{"formula": "Br2H2OSZr2", "sg": "Pm", "xc": "rev-vdW-DF2", "electron effective mass [mₑ]": 1.73}
{"formula": "Co3Pt4Cu", "sg": "P4/mmm", "xc": "EAM (force field)", "elastic tensor component C44 [GPa]": 93.45, "Poisson's ratio (Hill)": 0.371, "longitudinal wave velocity of the polycrystalline aggregate [km/s]": 4.331, "aggregate shear-wave velocity V_S [km/s]": 1.958, "Debye temperature derived from elastic moduli [K]": 280.6}